Simulation summary

| Formula | Space group | System | Theory | Seebeck coefficient with 10¹⁹ holes per cm³ at 600 K by AMSET [μV/K] | Peak power factor with holes at 600 K by AMSET [μW/(cm K²)] | Peak power factor with holes at 600 K by AMSET along the best axis [μW/(cm K²)] | Ratio of the best axis's peak power factor with holes at 600 K by AMSET to the worst axis's at that doping | Peak figure of merit with holes at 600 K for an assumed lattice |
|---|---|---|---|---|---|---|---|---|
| Cu5AgO3 | P-3m1 | temperature: 600, bands: hse06, carriers: holes, doping: 19 | AMSET without the carriers' screening of phonons (r2SCAN's bands fitted to HSE06's, with spin-orbit coupling) | 475 | 6.1 | 7.2 | 1.9 | 0.27 |
| VAuCu2Se4 | P31 | temperature: 600, bands: hse06, carriers: holes, doping: 19 | AMSET without the carriers' screening of phonons (r2SCAN's bands fitted to HSE06's, with spin-orbit coupling) | 485 | 50.3 | 52.8 | 1.2 | 1.65 |
| ordered Mg0.25Hg0.75Te | P-43m | temperature: 600, bands: hse06, carriers: holes, doping: 19 | AMSET without the carriers' screening of phonons (r2SCAN's bands fitted to HSE06's, with spin-orbit coupling) | 370 | 10.6 | 10.6 | 1.0 | 0.45 |
| TiZnCu2Te4 | P-42m | temperature: 600, bands: hse06, carriers: holes, doping: 19 | AMSET without the carriers' screening of phonons (r2SCAN's bands fitted to HSE06's, with spin-orbit coupling) | 381 | 14.7 | 21.4 | 14.3 | 0.65 |
| NiCs2O4 | Pnma | temperature: 600, bands: hse06, carriers: holes, doping: 19 | AMSET without the carriers' screening of phonons (r2SCAN's bands fitted to HSE06's, with spin-orbit coupling) | 617 | 0.3 | 0.6 | 5.5 | 0.02 |
| In5CsTe8 | P2 | temperature: 600, bands: hse06, carriers: holes, doping: 19 | AMSET without the carriers' screening of phonons (r2SCAN's bands fitted to HSE06's, with spin-orbit coupling) | 512 | 8.6 | 13.3 | 138.3 | 0.40 |
| Ta2Au3Cu3Te8 | R3m | temperature: 600, bands: hse06, carriers: holes, doping: 19 | AMSET without the carriers' screening of phonons (r2SCAN's bands fitted to HSE06's, with spin-orbit coupling) | 374 | 29.6 | 30.9 | 1.1 | 1.09 |
| In4ZnHgIr2 | P42/m | temperature: 600, bands: hse06, carriers: holes, doping: 19 | AMSET without the carriers' screening of phonons (r2SCAN's bands fitted to HSE06's, with spin-orbit coupling) | 305 | 32.6 | 43.6 | 1.7 | 1.03 |